Calculated properties

- vapor-phase SiHCl insertion into a bond of AlH(CH3)2 producing AlH(SiHClCH3)(CH3): ωB97X-D3(BJ) (remark: an atom bridges the metal and another atom in the product) Al-C distance (broken bond, in the product) 3.80 Å, Al-C Mayer bond order (broken bond, in the product) 0.00, Al-Si distance (new bond in the product) 2.39 Å, Al-Si Mayer bond order (new bond in the product) 0.80, Si-C distance (new bond in the product) 1.87 Å, Si-C Mayer bond order (new bond in the product) 1.14
- reactant complex of the gas-phase ligand exchange ScCp3 + AlCl3 → ScCp2Cl + AlCpCl2, spin multiplicity 1: ωB97X-D3(BJ) Al-C distance (bond that the reaction forms) 2.14 Å, Al-C Mayer bond order (bond that the reaction forms) 0.67